compound & space group & method & unit-cell edge length a [Å] & lattice parameter c [Å] \\
\hline
tetragonal RuFe4B2Si & I4/mcm, #140 & DFT-PBE & 5.633 & 10.30 \\